Boltzmann equation in the hybrid HSE06+D3 gives DyO(NO3) (Aem2) (remark: relaxed again to an a axis 12% shorter than its try's) a mean relative phonon linewidth at 300 K (BTE, HSE06) of 10.90 %.

r²SCAN, for the best-conducting or the mean polarisation predicts that ZrZn2Ge2 (Cmcm) (remark: above a zero of ε1 at 0.72 eV that is too damped to count) has a lowest plasmon excitation energy (polarization-averaged or polarized along the best-conducting direction) of 16.86 eV.

a learned potential, harmonic, on a structure that the potential relaxed and DFT didn't predicts that ordered Cd0.2Zn0.8O (Cmc21) has a lowest Γ-point optical phonon frequency from a machine-learned potential (negative if imaginary) of 85 cm⁻¹, an ω_max(Γ) (MLIP, no LO-TO splitting) of 578 cm⁻¹, a phonon ω_min over cell-doubling q (ML potential, < 0 if imaginary) of 49 cm⁻¹, a largest imaginary phonon frequency from a machine-learning potential (given as negative, 0 if none) of 0 cm⁻¹, a maximum phonon frequency (machine-learning potential) of 608 cm⁻¹ and a first moment of the normalised phonon DOS from a machine-learned potential of 319 cm⁻¹.

HSE predicts that ErBiO3 (R3c) has a V/N of 16.0 Å³/atom.

HSE gives CaTi4N6 (Cmcm) a V/N of 10.5 Å³/atom.

r²SCAN+rVV10 predicts that fcc Ga has a net spin moment of 0.00 μB/atom.

MPB, on r²SCAN with the gap of HSE06 gives Pb4Hf3TiO12 (Pm) a minimum pitch between two waveguides at 633 nm of 792 nm.

r²SCAN predicts that ThRu3C (Pm-3m) has a crystal density of 12.18 g/cm3, an E_compound − E_competing phases of -38 meV/atom, a cohesive energy of 6.78 eV/atom and a total density of states (TDOS) at EF of 0.38 per eV per atom.

HSE gives GeSi3O8 (P3221) a theoretical direct band gap of 7.03 eV and a theoretical band gap with SOC of 6.97 eV.

r²SCAN predicts that the (301) facet of CaZn11 (I41/amd) has a surface energy per unit area of 1.18 J/m^2.

r²SCAN+rVV10 gives GeSb3Te6 (P21/m) a ΔHf of -0.05 eV/atom.

r²SCAN+rVV10, from the optical spectrum predicts that Ba12In3O4 (Im-3) has a Drude plasma energy ħω_p of 1.71 eV.

r²SCAN gives the (111) facet of CsCl-type GdAl a work function φ of 3.59 eV.

r²SCAN predicts that CaCo2As2 (I4/mmm) has a crystal density of 6.32 g/cm3, an E_compound − E_competing phases of -3 meV/atom, a cohesive energy of 4.04 eV/atom and a total density of states (TDOS) at EF of 0.43 per eV per atom.

rev-vdW-DF2 gives CaZr(BO3)2 (R-3) a crystal density of 3.63 g/cm3 and an E_compound − E_competing phases of 11 meV/atom.

fully quasi-harmonic phonons in HSE06 (with r²SCAN's k-mesh correction) gives Ti2Si (I4/mcm) an average linear thermal expansion coefficient at 300 K (HSE06, full QHA) of 7.6 ×10⁻⁶ K⁻¹.